Simulation summary

* ReMoS4 [Amm2]: DFT (LDA) calculated bandgap 0.00 eV
* P1 Sn2 Ti3 Zr3 [P-62m]: BEEF-vdW calculated bandgap 0.00 eV
* AgGaTe2 [I-42d]: DFT-PBEsol calculated bandgap 0.27 eV; vs experimental value: band gap = 1.32 eV (chalcopyrite, 300 K)
* La1 N2 Ni2 Sr1 [P-4m2]: DFT-PBEsol calculated bandgap 0.00 eV
* Ba1 Bi2 Sr2 [P-3m1]: B1WC calculated bandgap 1.06 eV
* Hf2 N3 Na1 [P-3m1]: rSCAN calculated bandgap 2.12 eV
* La3 O2 Pb1 [Fmmm]: DFT-HSE06 calculated bandgap 0.00 eV
* Mg3 O4 Sr1 [Cmmm], at the lattice parameters of CaMg3O4: DFT-HSE06 calculated bandgap 5.39 eV
* MnHfN2 [P3m1], on the lattice of ZnHfN2: DFT-HSE06 (remark: doubtful) calculated bandgap 0.90 eV
* wurtzite CdSe: LDA+SOC calculated bandgap 0.19 eV; vs experimental value: band gap = 1.74 eV (hexagonal)
* Co2 Li1 Si1 [Fm-3m], at the lattice parameters of LiRh2Si: DFT-PBEsol calculated bandgap 0.00 eV
* Ru4RhAl5 [P4/mmm]: DFT-r2SCAN calculated bandgap 0.00 eV
* Cu6 Mo1 Ti2 [P6/mmm]: DFT-HSE06 calculated bandgap 0.00 eV
* CaPdGaGe [R3m]: DFT-HSE06 calculated bandgap 0.00 eV
* Ge2 Si4 Ta3 [C222]: OFR2 calculated bandgap 0.00 eV
* CsK3Cl4 [Cmmm], +1.5% biaxial strain in the (010) plane: rVV10 calculated bandgap 4.40 eV